First-principles data

monoclinic Sn₂AgCuSc₂S₆ in Cm, #8, uniaxial strain ∥ [100]: -1% | GW (G₀W₀@r2SCAN) | theoretical smallest direct gap: 2.232 eV
hexagonal CdHOBr in P6₃mc, #186, +3% biaxial strain parallel to (0001) | DFT-PBEsol | static dielectric constant: 10.7